Calculated properties

| Crystal | Symmetry | Case | Method | Result |
|---|---|---|---|---|
| YAg9Bi2 | P-1, #2 | neutral silver antisite on the bismuth site (AgBi), 36-atom host supercell | vdW-DF2 | average DOS within approximately ±0.4 eV of the Fermi level 0.423 states/eV per atom |
| ZrS2Br2 | - | nanosheet | HISS | ionization energy 7.17 eV |
| FeAl6 | Cmcm, #63 | iron-site manganese (MnFe), 1 of 4 replaced | hybrid DFT (HSE06) | energy of substitution 0.56 eV |
| ordered Mg0.5Hg0.25Zn0.25Te | P3m1, #156 | neutral magnesium-site vacancy (VMg) (site 2 of 2), 32-atom host supercell | WC | theoretical width of the largest electronic gap close to E_F 0.642 eV; theoretical E_LUMO − E_HOMO 0.000 eV |
| NaCdVO4 | Cmcm, #63 | oxygen-site chlorine (Cl_O) (2-fold site), 1 of 16 replaced | DFT-PBEsol | net spin magnetisation per cell 1 μ_B |
| (100)-oriented ZrWCoSi2 surface | I-4m2, #119 | thickness t = 3.7 Å | PBEsol+DMFT | max. long-lived d moment (PM state) 0.221 μ_B; highest instantaneous on-site magnetic moment of the d electrons 1.452 μ_B; quasi-particle mass in units of the bare band mass 1.160 |
| Mn10FeNiCo8 | I4/mmm | - | MEAM (force field) | mean atomic volume 11.5 Å3/atom |
| ordered HfS0.5Se1.5 | - | neutral hafnium-site vacancy (VHf) (site 3 of 3) in a sheet, 36-atom supercell, elemental reference states | DFT (r2SCAN) | energy of formation 8.20 eV |